amorphous Sn12Ge25Te63 by r²SCAN+rVV10 (remark: a learned potential made the glass; this method failed its lab check; its conductivities tend to be low) -> Allen-Feldman thermal conductivity (100 K) 0.141 W/(m K), Allen-Feldman thermal conductivity (150 K) 0.146 W/(m K), Allen-Feldman thermal conductivity (200 K) 0.148 W/(m K), Allen-Feldman thermal conductivity (250 K) 0.149 W/(m K), Allen-Feldman thermal conductivity (400 K) 0.150 W/(m K), Allen-Feldman thermal conductivity (500 K) 0.150 W/(m K)